{"compound": "TaNb2V", "space_group": "P4/mmm, No. 123", "method": "r2SCAN", "energy width ΔE of the hyperbolic window [eV]": 0.00, "mean imaginary dielectric constant ε₂ due to interband transitions at wavelengths of 800 to 2500 nm": 58}
{"compound": "YNiIr2Al4", "space_group": "R-3m, No. 166", "method": "r2SCAN", "energy width ΔE of the hyperbolic window [eV]": 0.00, "mean imaginary dielectric constant ε₂ due to interband transitions at wavelengths of 800 to 2500 nm": 35}